DFT results

DFT (r2SCAN) predicts that a neutral Cu-on-Pt antisite (next to 10 Cu and 2 Pt) in Pt3Cu5 (Cmmm) (32-atom cell) has an average outward relaxation of the first-neighbor shell around the defect of -0.035 Å and a largest host-atom relaxation distance of 0.055 Å.